DFT results

PBEsol predicts that orthorhombic MnFe₅Pd₂ (Pmmm, no. 47) ((001) biaxial strain, ε = -1%) has a V/N of 12.5 A^3/atom.
PET-OMat-S (machine-learned potential) predicts that Cu3Co4Ag (Cm) has a bulk elastic modulus of 151 GPa.